Simulation summary

| crystal | space group | case | functional | average in-plane stress (tensile positive) [GPa] |
|---|---|---|---|---|
| Ba3 Ir1 O6 | #12 | +2.4% equibiaxial strain in (010), other strain components zero | PBEsol | 4.589 |